Formula & Space group & Functional & Result \\
\hline
NaAcTi2O6 & Imm2 & r2SCAN + spin-orbit coupling & spin splitting ΔEVB 6 meV; conduction band spin-splitting energy 0.00 meV \\
La6SbAs5 & C2/m & r2SCAN+rVV10 & principal EFG component Vzz at the Sb site 0.19 ×10²¹ V/m²; EFG asymmetry parameter η at the Sb site 0.59; abs(CQ) for Sb 2.54 MHz; position of the highest-frequency peak in the antimony NQR spectrum 0.718 MHz \\